Simulation summary

1. Ir (No. 225), uniaxial tension along [111] superimposed on a constant hydrostatic pressure of 4 GPa, other stress components relaxed, stress and strain relative to the hydrostatic state: r²SCAN (remark: past the first instability in r2SCAN) shortest Ir–Ir bond length at peak stress among bonds present in the unstrained crystal 2.64 angstrom, maximum Ir-Ir distance at maximum stress among pairs that are neighbors at zero strain 3.01 angstrom